DFT results

At the r2SCAN level, Sr6SeTe5 in C2/m shows a harmonic average of the effective mass of holes over crystal directions of 0.401 m_e.
According to r2SCAN+D3(BJ), the point defect Sn_i (q = 0) in ZrSn2O6 in P-31m, no. 162 (27-atom cell, from the pure elements) has a defect formation energy of 6.18 eV.
According to HSE06, MgCd2Se3 in Cc, no. 9 has a harmonic average of the effective mass of holes over crystal directions of 0.369 m_e.
According to r2SCAN+rVV10, tetrataenite (NiFe) has an average DOS within approximately ±0.4 eV of the Fermi level of 0.602 states/eV per atom, a degree of spin polarisation around EF of -57.52 % and a maximum local spin moment of 2.946 Bohr magnetons. When Fe0.5Ni0.5 (alloy, Fm-3m) is measured, the ordered moment is 2.6 μB (for Fe, neutron diffraction and magnetometry).
At the PBEsol level, HfTi4N4 in I4/m, no. 87 shows a volume per atom of 10.7 A^3/atom.
At the sX-LDA level, a sheet of MoSeTe in P63mc, no. 186 (1 layer) (remark: doubtful) shows an ionisation energy of 6.00 eV.
At the HSE06+D3(BJ) level, Ca4H2F2BrCl3 in Fmm2, no. 42 shows a me* of 0.54 m_e.
At the HSE06 level, the point defect Ge_Bi (5-fold site) in SrPd2Bi2 in P-1, no. 2 (1 in 12) shows a substitution energy of -0.17 eV.
According to PBEsol, the point defect Na_Cu in chalcopyrite CuBSe2 (1 in 8) has a substitution energy of -0.29 eV.
According to r2SCAN, CrRh4 in I4/m, no. 87 has an average DOS within approximately ±0.2 eV of the Fermi level of 0.897 states/eV per atom, a degree of spin polarisation around EF of 26.80 % and a maximum local spin moment of 2.736 Bohr magnetons.
According to PBEsol, Mg3ZnGe2O8 in R-3m, no. 166 has a volume per atom of 10.1 A^3/atom.
According to r2SCAN, the point defect Co_Cu (site 1 of 2) in enargite-type Cu3SbS4 (1 in 12) has an a-axis lattice constant of 7.528 Å, a unit-cell parameter b of 6.514 Å, a lattice parameter c of 6.304 Å, an average bond length at the dopant site (4 nearest neighbors) of 2.126 Å and a relative variation of the volume per atom of -0.165 %.